Crystal & System & Method & Remark & N-N distance in the transition state (breaking bond) [Å] & Magnitude of the transition state's imaginary frequency (rigid slab) [cm-1] & Net Bader charge on the adsorbate in the transition state [e] & Zero-point correction to the forward barrier [eV] \\
\hline
reaction N2* → 2 N* on Si-terminated MnP-type RhSi(011) (axes b < a < c) & - & rev-vdW-DF2 & a much lower path may exist & 2.10 & 354 & -2.30 & -0.02 \\
elementary step NH$_2$N* + * → NH$_2$* + N* on Ru(10$\bar{1}$5) & - & rev-vdW-DF2 & - & 1.78 & 456 & -0.78 & -0.06 \\
reaction N2* → 2 N* on Si-terminated C49-TiSi2(021) (axes a < c < b) & - & rev-vdW-DF2 & - & 1.71 & 479 & -2.99 & -0.04 \\
decomposition of surface-bound N$_2$H$_4$ to 2 surface-bound NH$_2$ fragments on the Ni(111) facet & - & rev-vdW-DF2 & - & 2.11 & 300 & -0.23 & -0.15 \\
the reaction N2H4* → 2 NH2* on Rh(111) precovered with 1.9 acac per nm² & 1.57 nm² cell, acac: acetylacetonate & rev-vdW-DF2 & - & 2.34 & 167 & -0.11 & -0.16 \\
(CH3)2NNH2* dissociation into N(CH3)2* and NH2* on Cu(111) & - & rev-vdW-DF2 & - & 2.17 & 269 & -0.30 & -0.15 \\
elementary step N$_2$O* + * → NO* + N* on Co(0001) & - & rev-vdW-DF2 & - & 1.75 & 318 & -1.18 & -0.02 \\
dissociation of adsorbed N$_2$ into 2 adsorbed N atoms on Al/Rh-terminated RhAl(110) & - & rev-vdW-DF2 & a much lower path may exist & 2.00 & 365 & -2.20 & -0.07 \\
elementary step NH$_2$N* + * → NH$_2$* + N* on Ir(111) & - & rev-vdW-DF2 & - & 2.06 & 352 & -0.62 & -0.07 \\
the reaction N2* → 2 N* on Si-terminated CoSi2(111) precovered with 16.1 Si per nm² & 1.12 nm² cell & rev-vdW-DF2 & the surface itself rearranges & 1.89 & 408 & -3.40 & 0.00 \\